DFT results

Al2YLaO6 (Imm2, No. 44), at 6 GPa | DFT (r2SCAN) | largest La–ligand distance in the first coordination shell 2.922 Å | volumetric strain -2.724 %